DFT results

Task: estimate the HSE06-D3(BJ) result for the band of the bend of OH bonded to Hf and Si (one mode per cell) at the reacting site before the step O-HfCl3* + H2O2 → O-HfCl2(OOH)* + HCl (earlier: HfCl4 binds at O-H and loses Cl as HCl) on α-cristobalite SiO2(101) with 4.9 single silanols per nm² (1.6 nm² cell) (remark: not checked against measurements).
Answer: I_IR per cell (E ⊥ surface) 150 km/mol